{"formula": "ZnIn2SnSb4", "sg": "No. 121", "case": "H at an interstitial site (H_i)", "xc": "a hydrogen-like model (on r2SCAN's band mass)", "remark": "a hydrogen-like estimate", "position of the defect's donor level below E_CBM [eV]": 0.00, "deepest defect transition level, from the nearer of the VBM and CBM [eV]": 0.00}
{"formula": "Sc6SiSe5", "sg": "No. 12", "xc": "DFT-r2SCAN", "elongation of the crystal's equilibrium form": 1, "ECS flatness": 1.004, "surface area fraction of the dominant form on the equilibrium crystal shape [%]": 66, "average surface energy of the equilibrium crystal shape [J/m²]": 0.63, "formation energy E_f of 5 nm NPs [eV/atom]": -1.584, "degree of sphericity of the equilibrium crystal habit": 0.81}
{"formula": "Hf2ZrSb", "sg": "No. 63", "xc": "DFT-r2SCAN", "formation energy [eV/atom]": -0.5}
{"formula": "Li2CuSn", "sg": "No. 216", "xc": "DFT-r2SCAN", "crystallographic density D_x [g/cm^3]": 5.32, "decomposition energy (negative if stable) [meV per atom]": -11, "cohesive energy E_c [eV/atom]": 2.91, "DOS at E_F [per eV per atom]": 0.25}
{"formula": "Ag4SiSe4", "sg": "No. 82", "xc": "DFT-r2SCAN", "mean atomic volume [Å³/atom]": 22}
{"formula": "Co16Ge7VO32", "sg": "P-43m", "xc": "DFT-HSE06", "mean atomic volume [Å³/atom]": 10}
{"formula": "Y6N5", "sg": "C2/m", "xc": "DFT-r2SCAN", "mean atomic volume [Å³/atom]": 16}
{"formula": "Cs2Mg3SnP4", "sg": "Cm", "xc": "DFT-HSE06", "magnetization M [μB per atom]": 0.0}
{"formula": "Ag2In2TeSe3(110) surface", "sg": "No. 5", "xc": "DFT-r2SCAN", "E_surf [J/m²]": 0.3}
{"formula": "Ti8ON4", "sg": "No. 115", "xc": "DFT-r2SCAN", "formation energy [eV/atom]": -1.7}
{"formula": "ruthenium dinitride (RuN2)", "sg": "No. 58", "xc": "DFT-PBEsol", "elastic shear modulus [GPa]": 187, "Young modulus [GPa]": 472}
{"formula": "PNF2", "sg": "No. 36", "case": "substitutional Fe impurity at the P site (FeP)", "xc": "the study of a defect (r2SCAN+rVV10, along one configuration coordinate)", "FWHM of the defect emission band at 300 K [eV]": 0.72, "Huang–Rhys parameter S of the defect center": 7.3}
{"formula": "LiCoN", "sg": "No. 51", "xc": "DFT-r2SCAN", "magnetization M [μB per atom]": 0.0}
{"formula": "Na2MgBr2Cl2", "sg": "No. 55", "xc": "r2SCAN+rVV10", "mean atomic volume [Å³/atom]": 24}
{"formula": "NaCuO", "sg": "No. 139", "xc": "DFT-r2SCAN", "elastic shear modulus [GPa]": 25, "Young modulus [GPa]": 64}
{"formula": "BaCN2", "sg": "R-3c", "xc": "DFT-HSE06", "calculated E_g^dir [eV]": 3.30, "calculated band-gap energy (incl. SOC) [eV]": 3.28, "crystallographic density D_x [g/cm^3]": 3.63, "decomposition energy (negative if stable) [meV per atom]": 61, "lab value": "BaCN2 (orthorhombic, Pn21a or Pnma): density = 3.11 g/cm³ (single crystal, X-ray density, X-ray diffraction)"}